formula; case; theory; remark; result
180° domain boundary on (31-40) in wurtzite ZnO; kinked IDB*, kink spacing 3½ cells, migrating by kink motion, +1% biaxial strain perpendicular to the polar axis; HSE06 on r2SCAN+rVV10 geometries; not checked against measurements; "wall energy 150.8 mJ/m²; barrier for the whole wall to move one step 56.0 mJ/m²"
180° domain boundary on (10-10) in wurtzite BN; IDB* model of the zigzag inversion domain boundary, ε_11 = ε_22 = -4% (3 = polar axis); GGA-PBEsol; not checked against measurements; "wall energy 980.4 mJ/m²; change in polarization across the wall 458.7 μC/cm²"
the 180° domain wall on (010) in polar orthorhombic (Pca21) Hf0.125Zr0.875O2; with the tetragonal pattern reversed and the polar layers in register, which is locally Pbca, one random arrangement of 168 sites; HSE06 on r2SCAN+rVV10 geometries; not checked against measurements; "wall energy 8 mJ/m²; mean barrier for the wall to move one step, held flat (with oxygen crossing the cation plane) 247 mJ/m²"
180° domain boundary on (10-10) in wurtzite AlN; IDB* model of the zigzag inversion domain boundary, ε_11 = ε_22 = -4% (3 = polar axis); r²SCAN; not checked against measurements; "wall energy 287.1 mJ/m²; barrier for the whole wall to move one step 813.8 mJ/m²; change in polarization across the wall 309.0 μC/cm²"
180° domain boundary on (11-20) in wurtzite AlP; armchair inversion domain boundary; HSE06 on r2SCAN+rVV10 geometries; not checked against measurements; "wall energy 235.9 mJ/m²; barrier for the whole wall to move one step 250.6 mJ/m²"
the 180° domain wall on (010) in polar orthorhombic (Pca21) ZrO2; with the tetragonal pattern reversed and the polar layers in register, which is locally Pbca, at -2% biaxial strain across the polar axis; r²SCAN; not checked against measurements; "wall energy -51.9 mJ/m²; barrier for the whole wall to move one step (with oxygen staying in its cation tetrahedron) 389.3 mJ/m²; change in polarization across the wall (with oxygen staying in its cation tetrahedron) 118.0 μC/cm²"
180° domain boundary on (10-10) in wurtzite Ga0.870B0.130N; IDB* zigzag wall, one random alloy configuration, 216-site supercell; r2SCAN on r2SCAN+rVV10 geometries; not checked against measurements; "wall energy 310 mJ/m²; mean barrier for the wall to move one step, held flat 611 mJ/m²"
the 180° domain wall on (21-30) in wurtzite Al0.750Sc0.250N; an IDB* with a kink every 2½ cells, whose step moves those kinks, one random arrangement of 216 sites; PBEsol on r2SCAN+rVV10 geometries; not checked against measurements; wall energy 220 mJ/m²
180° domain boundary on (10-10) in wurtzite Al0.667Mg0.222Ta0.111N; IDB* zigzag wall, one random alloy configuration, 216-site supercell; PBEsol on r2SCAN+rVV10 geometries; "not checked against measurements; the walls aren't all flat"; "wall energy 195 mJ/m²; mean barrier for the wall to move one step, held flat 289 mJ/m²"
180° domain wall on (010) in polar orthorhombic (Pca21) HfO2; ε_biaxial = -3% in the plane perpendicular to the polar axis, tetragonal pattern preserved, polar layers in register; r²SCAN; not checked against measurements; "wall energy 519 mJ/m²; barrier for the whole wall to move one step (with oxygen staying in its cation tetrahedron) 45.9 mJ/m²; change in polarization across the wall (with oxygen staying in its cation tetrahedron) 124.2 μC/cm²"
180° domain boundary on (10-10) in wurtzite Al0.833Y0.083B0.083N; IDB* zigzag wall, one random alloy configuration, 216-site supercell; PBEsol on r2SCAN+rVV10 geometries; "not checked against measurements; the walls aren't all flat"; "wall energy 233 mJ/m²; mean barrier for the wall to move one step, held flat 491 mJ/m²"
180° domain boundary on (11-20) in wurtzite MgTe; inversion domain boundary of armchair type, +3% equibiaxial strain ⊥ c; GGA-PBEsol; not checked against measurements; "wall energy 55.3 mJ/m²; barrier for the whole wall to move one step 59.0 mJ/m²; change in polarization across the wall 79.3 μC/cm²"
the 180° domain wall on (010) in polar orthorhombic (Pca21) Hf0.875Ti0.125O2; with the tetragonal pattern reversed and the polar layers in register, which is locally Pbca, one random arrangement of 168 sites; HSE06 on r2SCAN+rVV10 geometries; not checked against measurements; "wall energy 2 mJ/m²; mean barrier for the wall to move one step, held flat (with oxygen crossing the cation plane) 251 mJ/m²"
180° domain boundary on (21-30) in wurtzite Al0.917Sc0.083N; IDB* model, kink interval 2½ cells, step mechanism: kink motion, random configurations: 1, sites: 216; HSE06 on r2SCAN+rVV10 geometries; not checked against measurements; wall energy 247 mJ/m²
the 180° domain wall on (100) in tetragonal PbTi0.667Zr0.333O3; one random arrangement of 180 sites; HSE06 on r2SCAN+rVV10 geometries; "not checked against measurements; the walls aren't all flat"; wall energy 158 mJ/m²
180° domain boundary on (21-30) in wurtzite ZnS; IDB* structure, kink-kink separation 2.5 cells, kink-mediated wall motion using the existing kinks; r2SCAN+rVV10; not checked against measurements; "wall energy 195.9 mJ/m²; barrier for the whole wall to move one step 88.1 mJ/m²; field that removes the barrier for the whole wall to move at 0 K 22 MV/cm; change in polarization across the wall 128.5 μC/cm²"
180° domain boundary on (10-10) in wurtzite Al0.500Sc0.250Ga0.250N; IDB* zigzag wall, one random alloy configuration, 216-site supercell; LDA on r2SCAN+rVV10 geometries; not checked against measurements; "wall energy 205 mJ/m²; mean barrier for the wall to move one step, held flat 373 mJ/m²"
180° domain boundary on (10-10) in wurtzite Al0.574Mg0.213Ti0.213N; IDB* zigzag wall, one random alloy configuration, 216-site supercell; r2SCAN+rVV10; not checked against measurements; "wall energy 192 mJ/m²; mean barrier for the wall to move one step, held flat 298 mJ/m²"
180° domain boundary on (21-30) in wurtzite GaP; kinked IDB*, kink spacing 2½ cells, migrating by kink motion, +3% biaxial strain perpendicular to the polar axis; r²SCAN; not checked against measurements; "wall energy 226.4 mJ/m²; barrier for the whole wall to move one step 172.5 mJ/m²; change in polarization across the wall 178.7 μC/cm²"
(110) boundary between ferroelectric domains with polarizations 180° apart in tetragonal BaTiO3; under -2.5% biaxial strain in the plane normal to the polar axis; HSE06 on r2SCAN+rVV10 geometries; not checked against measurements; wall energy 33.7 mJ/m²
180° domain wall on (010) in polar orthorhombic (Pca21) Zr0.75Hf0.25O2; with the tetragonal pattern kept and the polar layers in register, cations ordered with one Hf in each 12-atom cell; LDA on r2SCAN+rVV10 geometries; not checked against measurements; "wall energy 379.6 mJ/m²; barrier for the whole wall to move one step (with oxygen staying in its cation tetrahedron) 19.2 mJ/m²"
(100) boundary between ferroelectric domains with polarizations 180° apart in tetragonal Pb0.833Sr0.167TiO3; 1 random config., N_sites = 180; r2SCAN on r2SCAN+rVV10 geometries; not checked against measurements; "wall energy 136 mJ/m²; mean barrier for the wall to move one step, held flat 64 mJ/m²"
180° domain boundary on (31-40) in wurtzite GaN; kinked IDB*, kink spacing 3½ cells, migrating by kink motion, -4% biaxial strain perpendicular to the polar axis; GGA-PBEsol; not checked against measurements; "wall energy 444.6 mJ/m²; barrier for the whole wall to move one step 210.4 mJ/m²; change in polarization across the wall 303.2 μC/cm²"
180° domain boundary on (21-30) in wurtzite SiC; kinked IDB*, kink spacing 2½ cells, migrating by kink motion, -2% biaxial strain perpendicular to the polar axis; LDA on r2SCAN+rVV10 geometries; not checked against measurements; "wall energy 616.6 mJ/m²; barrier for the whole wall to move one step 410.6 mJ/m²"